DFT results

rhombohedral InAu2BiSb2 (11-20) surface (R3m), film thickness 9.3 Å; PBE; N(E) within ~0.2 eV of E_F: 0.400 states/eV per atom
tetragonal TiNbRu2 (110) surface (P4/mmm), film thickness 6.6 Å; r²SCAN; N(E) within ~0.2 eV of E_F: 0.678 states/eV per atom
orthorhombic HfFeSi (010) surface (Pnma), film thickness 3.9 Å; PBEsol (remark: doubtful); N(E) within ~0.2 eV of E_F: 1.069 states/eV per atom
hexagonal TaN (11-20) surface (P-6m2), film thickness 4.4 Å; LDA (VWN); N(E) within ~0.2 eV of E_F: 0.981 states/eV per atom
tetragonal Li2AuNiO4 (I-4m2); PW91; N(E) within ~0.2 eV of E_F: 0.300 states/eV per atom
monoclinic Hf2ZrSe4Te2 (C2/m), ultrathin sheet, 2-layer slab; optB88-vdW (remark: doubtful); N(E) within ~0.2 eV of E_F: 0.127 states/eV per atom
L12 Au3Li (111) surface, film thickness 9.2 Å; r2SCAN+D3(BJ) (remark: doubtful); N(E) within ~0.2 eV of E_F: 0.261 states/eV per atom
monoclinic Mn2Fe3 (C2/m); WC; N(E) within ~0.2 eV of E_F: 1.621 states/eV per atom
cubic MnSe2 (001) surface (Pa-3), film thickness 8.7 Å; r²SCAN (remark: not the ground state); N(E) within ~0.2 eV of E_F: 0.486 states/eV per atom; spin polarization near the Fermi level: -3.31 %; largest local spin magnetic moment μ_spin: 3.528 Bohr magnetons
TiCo (Pm-3m), (110) surface, 12.5 Å film; optB88-vdW (remark: doubtful); N(E) within ~0.2 eV of E_F: 0.948 states/eV per atom
LuIn3 (Pm-3m); SCAN; N(E) within ~0.2 eV of E_F: 0.397 states/eV per atom
PtGe4 (P4/nbm), (101) surface, 7.6 Å film; PBE; N(E) within ~0.2 eV of E_F: 0.293 states/eV per atom
2H-Au; PBE; N(E) within ~0.2 eV of E_F: 0.304 states/eV per atom; average Fermi velocity: 12.97 10⁵ m/s
Nb3Mo4 (C2/m); r²SCAN; N(E) within ~0.2 eV of E_F: 0.502 states/eV per atom
CaBe2Ge2-type LaIr2Si2 (100) surface, film thickness 6.3 Å; PBEsol; N(E) within ~0.2 eV of E_F: 0.567 states/eV per atom
orthorhombic NiGe (100) surface, film thickness 8.0 Å; PBEsol; N(E) within ~0.2 eV of E_F: 0.574 states/eV per atom